Cu4Pd8ScY3 (space group Immm) by r2SCAN meta-GGA => mean distance from Y to its 12 nearest neighbours 2.880 Å
Rh4YCe3P4 (space group C2) by r2SCAN meta-GGA => mean distance from Y to its 12 nearest neighbours 3.073 Å, mean distance from Ce to its 12 nearest neighbours 3.079 Å